Calculated properties

Crystal & System & Theory & Remark & Result \\
\hline
W(CH$_3$)$_2$/t-WSi$_2$(112) (Si-terminated) & - & optB88-vdW//rev-vdW-DF2 & the same calculation in rev-vdW-DF2 missed its lab check; some starts fell apart, so it may be short-lived & formation energy w.r.t. W(s) + CH$_4$(g) + H$_2$(g) 1.14 eV \\
self-trapped holes (a peroxide at charge +2) in amorphous InGaZnO4 (cooled at 3 K/ps) & on atoms within a few Å of an O site at the top of the valence band, originally bonded to Ga at 1.82 Å, Zn at 1.98 Å, Zn at 2.02 Å, Zn at 2.11 Å, Fermi level at the conduction band minimum, against the perfect film & DD-PBE0 & a learned potential made the glass; not checked against measurements, and a related check on crystals missed; a single hole may be bound too weakly; one site in one model & E$_{form}$, charge state +1 2.40 eV \\
CHCC on Rh(211) & - & rev-vdW-DF2 & this method missed its lab check & ΔE$_f$ [CH$_4$(g)/H$_2$(g) reference] 3.36 eV \\
oxygen vacancy near the SiO$_2$/Si(111) interface & depth 5.6 Å from interface 2 into amorphous SiO$_2$, site bonded to 2 Si, E$_F$ at VBM(Si), relative to gas-phase O$_2$ molecules & HISS & one site in one model; not checked against measurements & E$_{form}$(q = +2) 7.76 eV; E$_{form}$(q = +1) 7.80 eV; E$_{form}$(q = 0) 5.73 eV \\